First-principles data

DFT (r2SCAN) gives the Al5ZnCu4(11-20) surface in P-3m1 a surface energy of 1.17 J/m². DFT (r2SCAN) gives the MoTaCa2O6(0 0 1) surface in P2_1/c a surface energy of 1.44 J/m². r²SCAN+rVV10 gives the ZnCu2SiTe2Se2(2 0 -1) surface in C2 (remark: may be polar) a surface energy of 0.57 J/m². DFT (r2SCAN) predicts that the PdRuNb6(2 1 1) surface in Pm-3 has a surface energy of 2.59 J/m². DFT (r2SCAN) predicts that the TiY2N(0 1 5) surface in Immm has a surface energy of 1.26 J/m². DFT (r2SCAN) predicts that the CuCo3N(2 1 1) surface in Pm-3m has a surface energy of 2.11 J/m². DFT (r2SCAN) predicts that the Zn4Mg8Sr(1 0 0) surface in I4/mmm has a surface energy of 0.81 J/m². DFT (r2SCAN) predicts that the (001) surface of La2RhAl4Ge2 in I4/mmm has a surface energy of 0.61 J/m². DFT-PBEsol gives the Pt4Ni3(0001) surface in R3 a surface energy of 1.94 J/m². r²SCAN+rVV10 predicts that the InZnON(20-21) surface in P3m1 has a surface energy of 1.53 J/m². DFT (r2SCAN) gives the Al5MgLi2(2 1 3) surface in I4/mmm a surface energy of 0.87 J/m². DFT (r2SCAN) gives the Co12Mn5Y2(11-20) surface in R-3m a surface energy of 1.86 J/m². r²SCAN+rVV10 predicts that the (101) surface of TlAuBr4 in C2/c has a surface energy of 0.22 J/m². r²SCAN+rVV10 predicts that the Zr2HfC3(10-12) surface in P-3m1 has a surface energy of 2.04 J/m². r²SCAN+rVV10 predicts that the (22-1) surface of LiSnTe2 in C2/c has a surface energy of 0.43 J/m². RPBE predicts that the BiSnZnAs(01-12) surface in R3m has a surface energy of 0.22 J/m². DFT (r2SCAN) predicts that the GaSb3O6(0 1 0) surface in Cmc2_1 has a surface energy of 0.10 J/m². DFT (r2SCAN) predicts that the RhNiGe(1 1 2) surface in Pnma (non-spin-polarized) has a surface energy of 1.80 J/m². DFT (r2SCAN) predicts that the ZnIrTi(11-23) surface in P6_3/mmc has a surface energy of 1.79 J/m². DFT (r2SCAN) predicts that the Sc16NiCa7Se32(0 0 1) surface in C2/m has a surface energy of 0.51 J/m². DFT (r2SCAN) predicts that the Cr2ThGe2C(0 0 1) surface in P4/mmm has a surface energy of 1.43 J/m². DFT (r2SCAN) gives the Zn3Dy5(1 1 2) surface in I4/mcm a surface energy of 1.14 J/m². r²SCAN+rVV10 predicts that the Er2BaTe4(1 0 0) surface in Pnma has a surface energy of 0.56 J/m². r²SCAN+rVV10 gives the CdPbTe2(10-11) surface in R-3m a surface energy of 0.46 J/m². RPBE predicts that the (010) surface of Cd2InBi5 in Cm has a surface energy of 0.16 J/m². DFT (r2SCAN) predicts that the NiYSi2(1 3 1) surface in Cmcm (non-spin-polarized) has a surface energy of 1.43 J/m². r²SCAN+rVV10 gives the Zn11La3(1 1 2) surface in Immm a surface energy of 1.32 J/m². DFT (r2SCAN) predicts that the MnBa2O3(1 0 0) surface in C2/c has a surface energy of 0.75 J/m². r²SCAN+U predicts that the double perovskite MoNiBa2O6(3 3 1) surface (remark: may be polar) has a surface energy of 1.17 J/m². r²SCAN+rVV10 gives the Bi2SeS2(1 0 0) surface in Pnma a surface energy of 0.29 J/m². DFT (r2SCAN) gives the Zn16Si16Sb31P(2 0 -1) surface in C2 (remark: may be polar) a surface energy of 0.72 J/m². r²SCAN+rVV10 gives the GeIr2O6(0 0 1) surface in C2/m (remark: may be polar) a surface energy of 1.41 J/m².